Calculated properties

r2SCAN run on KAuC2 (110) (space group P4/mmm), t_film = 9.0 Å finished: VBM depth below vacuum = 4.95 eV
PBEsol run on Tl2MnSnCl6 (11-20) (space group R-3), t_film = 11.1 Å (remark: not the ground state) finished: VBM depth below vacuum = 5.27 eV